{"formula": "Ba1 F2 S1 Sr1", "sg": "Amm2", "xc": "r²SCAN+U, at the ground state's structure", "Ce(III) 5d level depth below E_C (est.) [eV]": 0.64}
{"formula": "B1 Na1 O3 Sr1", "sg": "P2₁/c", "case": "(010) face", "xc": "DFT (r2SCAN)", "E_surf [J/m^2]": 0.7}
{"formula": "Ca1 Ge1 Pb1", "sg": "Cmcm", "case": "(041) face", "xc": "DFT (r2SCAN)", "remark": "perhaps lowered by a distortion", "E_surf [J/m^2]": 0.5}
{"formula": "Be3 Ni1 Pt2", "sg": "P-3m1", "case": "(10-12) face", "xc": "DFT (r2SCAN)", "E_surf [J/m^2]": 2.0}